First-principles data

Q: What does HSE06@PBE give for LiPb$_2$ReO$_6$ (Fm-3m)?
A: The calculated E$_g$ (direct) is 3.073 eV.

Task: estimate the GGA-PBE result for LaLuAl$_2$O$_6$ (P4/mmm) (under 1.5 GPa).
Answer: volume per atom 10.4 Å3/atom

Task: estimate the GGA-PBEsol result for AlAsO$_4$ (P3$_2$21) (lattice fixed to that of AlPO$_4$).
Answer: calculated energy gap 4.00 eV

Q: What does GGA-PBE give for Sr$_2$BN$_2$Cl (R-3m)?
A: The wavenumber of the lowest-lying optical phonon at the Brillouin zone centre (negative if imaginary) is 53.15 1/cm.

Q: What does SevenNet-0 (machine-learned potential) give for BAl$_3$As$_3$Sb (Ima2) (remark: without LO-TO splitting)?
A: The ω$_{max}$(Γ) is 569 1/cm.

Task: estimate the PBE+D3(BJ) result for PdTeSe (P3m1).
Answer: electronic density of states near the Fermi level (within about 0.2 eV) 0.441 states/eV per atom and average v$_F$ 6.279 10⁵ m/s

Q: What does GGA-PBE give for HfNbN$_2$ (P-6m2) (under biaxial strain of +1.5% in the (0001) plane, other dimensions fixed)?
A: The calculated energy gap is 0.00 eV.

Q: What does GGA-PBEsol give for m-Li$_2$ZrO$_3$?
A: The wavenumber of the lowest-lying optical phonon at the Brillouin zone centre (negative if imaginary) is 106.3 1/cm, the orientationally averaged electronic relative permittivity ε$_r$,∞ is 4.214 and the directionally averaged long-wavelength refractive index is 2.053.